DFT results

Formula	Symmetry	Functional	Result
Pd<sub>5</sub>As	#12	DFT (r2SCAN)	(ρλ)_max (worst transport axis) 17.6 ×10⁻¹⁶ Ω m²
Rb2CaZnF6	Fm-3m	DFT (r2SCAN)	energy offset between the first and second valence bands 0.00 eV
H<sub>3</sub>PO<sub>4</sub>	#14	r²SCAN+rVV10	elastic stiffness constant C<sub>44</sub> 16.6 GPa; elastic stiffness constant C<sub>55</sub> 17.0 GPa; elastic stiffness constant C<sub>66</sub> 11.9 GPa; elastic stiffness constant C<sub>15</sub> 6.4 GPa; elastic stiffness constant C<sub>25</sub> -0.5 GPa; elastic stiffness constant C<sub>35</sub> 6.5 GPa
Y<sub>2</sub>CaGeC	#123	DFT (r2SCAN)	average QTAIM atomic volume of Ca 13.8 Å3; average QTAIM atomic volume of Y 17.2 Å3; average QTAIM atomic volume of Ge 44.8 Å3; average QTAIM atomic volume of C 19.9 Å3